Simulation summary

film of rhombohedral RbNdS2(10-14) on cubic GaSb(110) / r²SCAN+rVV10 with HSE06 band edges (remark: 4f levels left out) / ΔEv (RbNdS2 relative to GaSb) -1.85 eV / ΔEc (RbNdS2 relative to GaSb) 0.61 eV
film of triclinic In4Sn3O12(01-1) on hexagonal MoTe2(0001) / r²SCAN+rVV10 with HSE06 band edges / ΔEv (In4Sn3O12 relative to MoTe2) -2.53 eV / ΔEc (In4Sn3O12 relative to MoTe2) -0.95 eV
Ti substituting for Ni at the NiGe(101)/Ge(111) interface, 1.79×10¹⁴ per cm² / DFT-r2SCAN (remark: the Fermi level reaches a band edge; an idealized interface; this method failed its lab check) / ΔΦBn (doped − undoped) 0.08 eV
NbIr/AlGaN2(10-10) Schottky junction / r²SCAN with HSE06 band edges (remark: this method failed its lab check) / electron barrier height 1.78 eV / hole barrier height 2.40 eV
hexagonal BaAgSb(10-12)/monoclinic Y2SiO5(20-1) / r²SCAN+rVV10 / work per unit area to separate the interface into two free surfaces 1.06 J/m2 / shortest distance across the interface 2.56 Å / interface dipole barrier 0.80 eV
P6422 TaSi2(10-10) on F-43m InSb(110) / r²SCAN+rVV10 (remark: this method failed a lab check: work of separation) / work per unit area to separate the interface into two free surfaces 1.70 J/m2
GeS/WSi2N4 bilayer / r²SCAN+rVV10 / interlayer adhesion energy 19.33 meV Å⁻² / interlayer separation 3.358 Å / interfacial dipole step ΔV 0.182 eV
Os(0001)/monolayer MoSSe (S side down) / r²SCAN+rVV10 / work per unit area to rigidly separate the interface 1.490 J/m2 / interface distance d 2.311 Å / contact work function 5.512 eV / ΔE_vac on adding the sheet -1.190 eV
cubic SiC2N4(110)/cubic AlP(110) / r²SCAN+rVV10 / work per unit area to separate the interface into two free surfaces 0.77 J/m2 / shortest distance across the interface 1.94 Å / interface dipole barrier -0.47 eV
cubic PtSn2(111)/cubic HfO2(111) contact / r²SCAN+rVV10 with HSE06 band edges (remark: this method failed a lab check: a barrier's change between two metals on one substrate) / electron barrier height 1.65 eV / hole barrier height 3.78 eV
K/SiGe(110) Schottky junction / DFT-r2SCAN / interfacial energy γ 0.31 J/m2
P42/mnm RuO2(100) on P21/c As2Se3(010) / r²SCAN+rVV10 (remark: this method failed a lab check: work of separation) / work per unit area to separate the interface into two free surfaces 0.75 J/m2